Calculated properties

At the HSE06 level, K6NaGeVO8 (P21) shows a volume per atom of 18.9 Å3/atom.

At the r2SCAN+U level, the lithium indium molybdenum fluoride LiIn₂MoF₆ (Fm3̄m) (remark: the magnetic order is undecided) shows a maximum local moment m_max of 1.75 μ_B, a μ0M of 0.24 T and an E(lowest non-FM order) − E(FM) of 0.0 meV per magnetic atom.